{"formula": "amorphous In-Ga-Zn-O (In:Ga:Zn = 1:4:1)", "xc": "DD-RSH-CAM (Thomas-Fermi range)", "remark": "a learned potential made the glass; this method's gaps are too wide, to judge by measurements; larger cells give narrower gaps", "calculated gap with tail states [eV]": 4.92}
{"formula": "H-terminated 4H-SiC(0001) (one H per surface Si atom)", "case": "etch step (*C)2SiH2 + H(g) → (*C)SiH3 + *C• (H• breaking the Si-C back bond, from the Si side; once the site has reacted with 1 H2), cell area 0.98 nm²", "xc": "r²SCAN+rVV10", "remark": "on the hexagonally stacked one of this polytype's two terraces", "zero-point correction to the activation barrier (from the adsorbed state) [eV]": 0.00, "zero-point correction to the transition-state energy (relative to the separated reactants) [eV]": 0.03, "zero-point correction to the adsorption energy before reaction [eV]": 0.02}